Computed values

When Co5Al3 (P3m1, No. 156) (cell parameters taken from Cu5Al3) is calculated with r2SCAN meta-GGA, the electronic density of states near the Fermi level (within about 0.2 eV) is 0.595 states/eV per atom, the near-E_F spin polarization is -51.52 % and the maximum atom-resolved spin moment is 2.065 μ_B.
When AcAgSO6 (P312, No. 149) is calculated with DFT (PBEsol), the electronic density of states near the Fermi level (within about 0.2 eV) is 0.896 states/eV per atom.
We ran v2-sregTM on Ti5Pt (Cmmm, No. 65) ([010] axis strained uniaxially by +3%) and found that its electronic density of states near the Fermi level (within about 0.2 eV) is 1.172 states/eV per atom.
When YFeIrSi2 (I-4m2, No. 119) is calculated with HISS+SOC, the electronic density of states near the Fermi level (within about 0.2 eV) is 0.260 states/eV per atom.